Q: What does RPBE//rev-vdW-DF2 give for MoO₂(acac)2 on Mo(321) with 5.4 Al/nm² preadsorbed (1.67 nm² cell, acac: acetylacetonate) (remark: the same calculation in rev-vdW-DF2 missed its lab check on clean surfaces; an adsorbed state may be short-lived; the clean surface was searched harder than the layer)?
A: The change in adsorption energy relative to the clean surface (positive = weaker binding) is 0.80 eV.

Task: estimate the optB88-vdW//rev-vdW-DF2 result for H atom adsorbed on Ir(211) precovered with 1.6 methylcyclopentadienyl (MeCp) groups per nm² (surface cell area 1.82 nm²) (remark: the same calculation in rev-vdW-DF2 missed its lab check on clean surfaces; the clean surface's cell may differ in width).
Answer: change in adsorption energy relative to the clean surface (positive = weaker binding) 0.01 eV

Task: estimate the RPBE//rev-vdW-DF2 result for atomic I adsorbed on Ru(0001) precovered with 0.6 cymene per nm² (1.59 nm² cell, cymene: p-cymene) (remark: the same calculation in rev-vdW-DF2 missed its lab check on clean surfaces; the clean surface's cell may differ in width).
Answer: change in adsorption energy relative to the clean surface (positive = weaker binding) 0.11 eV

Q: What does rev-vdW-DF2 give for OH_ad on the rhodium (111) facet already bearing Cp ligands at a surface density of 1.3 nm⁻² (surface cell area 1.57 nm²) (remark: this method missed its lab check on clean surfaces; the clean surface's cell may differ in width)?
A: The change in adsorption energy relative to the clean surface (positive = weaker binding) is -0.01 eV.

Q: What does rev-vdW-DF2 give for MoF5 adsorbed on Si-terminated Mo3Si(110) precovered with 5.9 CH3 per nm² (1.35 nm² cell) (remark: this method missed its lab check on clean surfaces; the layer rearranges into a higher form than its reference, and a lower one may exist; an adsorbed state may be short-lived)?
A: The change in adsorption energy relative to the clean surface (positive = weaker binding) is 0.91 eV.